DFT-PBEsol gives PdNiGe2 (space group P21/m) (-3.6% uniaxial strain along [001]) a D(E) averaged from about 0.2 eV below to about 0.2 eV above E$_{F}$ of 0.302 states/eV per atom and a uniaxial stress (tension positive) of -3.862 GPa.
DFT-HSE06 gives Mo$_{2}$Mn (space group I4/mmm) (remark: not the ground state; doubtful: it includes the strain energy of another functional's geometry) a formation energy from the elements of 0.35 eV/atom.